{"formula": "C₂₈H₁₂F₄N₄O₂S₂", "sg": "P1̄, No. 2", "case": "P = 4 GPa", "xc": "r²SCAN+D3(BJ)", "remark": "without LO-TO splitting", "highest Γ-point phonon frequency [cm-1]": 3239}
{"formula": "MgZrCd", "sg": "P4/nmm, No. 129", "xc": "LDA", "mean atomic volume [A^3/atom]": 20.4}
{"formula": "Sr2AuSn", "sg": "Amm2", "xc": "HSE", "frequency of the lowest Γ-point optical mode (negative values denote imaginary frequencies) [cm-1]": 42.02}
{"formula": "SrPb₂Te₃", "sg": "P3̄m1, No. 164", "case": "cell parameters taken from SrSn₂Te₃", "xc": "GGA-PBEsol", "Debye temperature from elastic constants [K]": 192.0}
{"formula": "C₆H₉N₃S₂", "sg": "P2₁, No. 4", "case": "P = 1.5 GPa", "xc": "rVV10", "average electron effective mass [m_0]": 1.98}
{"formula": "GdY₃Cu₂O₈", "sg": "Amm2, No. 38", "case": "uniaxial strain ∥ [010]: +2%", "xc": "r²SCAN", "mean atomic volume [A^3/atom]": 12.6}
{"formula": "Sr₄Au₃Sb", "sg": "I4/mmm, No. 139", "case": "+1% biaxial strain parallel to (001)", "xc": "BLYP", "density of states N(E) averaged over approximately E_F ± 0.2 eV [states/eV per atom]": 0.583}
{"formula": "SrTaNO2", "sg": "Pmc21", "case": "+2% uniaxial strain along [010]", "xc": "LC-ωPBE", "calculated electronic band gap [eV]": 7.44, "experimental value": "unstrained SrTaNO2 (perovskite, I4/mcm): optical gap = 2.1 eV (powder, 298 K, diffuse reflectance onset)"}